## α-cristobalite SiO₂(101) surface with 4.9 single silanol groups per nm², band of the Si-O stretch of O bonded to Hf and Si (mixed with the Hf-O stretch of O bonded to Hf and Si; one mode per cell) at the reacting site after the step O-Hf(NEtMe)(OH)2* + H2O → O-Hf(OH)3* + HNEtMe (earlier: Hf(NEtMe)4 binds at O-H and loses NEtMe as HNEtMe, then H2O replaces the grafted group's NEtMe with OH, releasing HNEtMe (twice)), cell area 1.6 nm²
r2SCAN+rVV10 results
remark: not checked against measurements; the product may have lower forms
infrared intensity (per cell, field normal to the surface): 340 km/mol

## (NH₂ + H)/Si(100)-(2×1) with one pair on every dimer and all pairs oriented alike along the row, band of the Si-N stretch of NH2 bonded to Si (2 modes per cell) at the reacting site before the step N-H* + Hf(NEtMe)4 → N-Hf(NEtMe)3* + HNEtMe, cell area 1.2 nm²
r2SCAN+rVV10 results
remark: not checked against measurements
infrared intensity (per cell, field normal to the surface): 22 km/mol

## a-HfO₂ (6.7 OH/nm²), band of the rock of CH3 bonded to Si (mixed with the antisymmetric Si-C stretch of CH3 bonded to Si; bend of OH bonded to two Hf; the 2nd highest in wavenumber of 3 such; 2 modes per cell) at the reacting site after the step O-H* + SiMe3(NMe2) → O-SiMe3* + HNMe2, cell area 1.2 nm²
PBEsol results
remark: not checked against measurements; one small patch, and a learned potential made the glass; the product may have lower forms; rough, from few k-points
infrared intensity (per cell, summed over both in-plane directions): 150 km/mol